Q: What does r²SCAN+rVV10 give for a Ga atom (bonded to 3 C, and to 2 Ni of the surface) of intact adsorbed GaMe3 on clean NiSi(010) slab (Miller indices referred to the Pnma cell with b shortest) (coverage 0.89 per nm²) (remark: the thin slab distorts; the surface is metastable, as it has a lower form; at best metastable, as a reacted form is lower)?
A: The smallest bonded Ga–C distance is 1.98 Å, the longest Ga-C bond distance is 2.22 Å, the shortest Ga–Ni_surf bond distance is 2.50 Å, the maximum Ga–Ni bond distance to the substrate is 2.53 Å and the perpendicular height above the outermost heavy atom of the adsorbate-free substrate is 2.1 Å.

Task: estimate the r²SCAN+rVV10 result for a Ga atom (bonded to 3 C, and to 3 Ru of the surface) of intact adsorbed GaMe3 on clean Ru(0001) surface (coverage 0.99 per nm²) (remark: at best metastable, as a reacted form is lower).
Answer: smallest bonded Ga–C distance 2.02 Å, longest Ga-C bond distance 2.03 Å, Ga–Ru bond length to the surface 2.58 Å and perpendicular height above the outermost heavy atom of the adsorbate-free substrate 2.1 Å

Q: What does r²SCAN+rVV10 give for a Ga atom (in C2H6Ga; bonded to 2 C, and to O of the surface) of reacted GaMe3 (split into C2H6Ga (on O) and CH3 (on Si)) on amorphous SiO2 with 4.1 Si-CH3 per nm² (coverage 0.69 per nm²) (remark: one small patch, and a learned potential made the glass; other products may be lower)?
A: The smallest bonded Ga–C distance is 1.94 Å, the longest Ga-C bond distance is 1.95 Å, the Ga–O bond length to the surface is 1.81 Å and the perpendicular height above the outermost heavy atom of the adsorbate-free substrate is 1.1 Å.

Task: estimate the r²SCAN+rVV10 result for a Ga atom (bonded to 3 C, and to O of the surface) of intact adsorbed GaMe3 on Si(100)-(2×1), with one OH and one H on each dimer, and every OH on the same side of the row (coverage 0.85 per nm²).
Answer: smallest bonded Ga–C distance 1.97 Å, longest Ga-C bond distance 1.99 Å, Ga–O bond length to the surface 2.15 Å and perpendicular height above the outermost heavy atom of the adsorbate-free substrate 1.7 Å

Task: estimate the r²SCAN+rVV10 result for a Ga atom (bonded to 3 C, and to O of the surface) of intact adsorbed GaMe3 on hydroxyl-terminated α-Al$_{2}$O$_{3}$(0001) at a bridging OH coverage of 15.3 nm⁻² (coverage 0.73 per nm²).
Answer: smallest bonded Ga–C distance 1.99 Å, longest Ga-C bond distance 2.00 Å, Ga–O bond length to the surface 2.11 Å and perpendicular height above the outermost heavy atom of the adsorbate-free substrate 2.2 Å

Task: estimate the r²SCAN+rVV10 result for a Ga atom (in C4H10Ga; bonded to 2 C, and to 2 N of the surface) of the adsorbed product of the step N-H* + GaEt3 → N-GaEt2* + C2H6 on NH$_{2}$- and NH-covered beta-phase Si$_{3}$N$_{4}$(0001) (6.0 and 6.0 per nm², respectively) (coverage 0.67 per nm²) (remark: the product may have lower forms).
Answer: smallest bonded Ga–C distance 1.99 Å, longest Ga-C bond distance 2.02 Å, shortest Ga–N_surf bond distance 1.98 Å, maximum Ga–N bond distance to the substrate 2.11 Å and perpendicular height above the outermost heavy atom of the adsorbate-free substrate 0.4 Å

Q: What does r²SCAN+rVV10 give for a Ga atom (bonded to 3 C, and to O of the surface) of intact adsorbed GaEt3 on a-InGaZnO$_{4}$ with OH coverage of 6.9 nm⁻² (coverage 0.86 per nm²) (remark: one small patch, and a learned potential made the glass; the surface is metastable, as it has a lower form)?
A: The smallest bonded Ga–C distance is 1.99 Å, the longest Ga-C bond distance is 2.01 Å, the Ga–O bond length to the surface is 2.07 Å and the perpendicular height above the outermost heavy atom of the adsorbate-free substrate is 1.7 Å.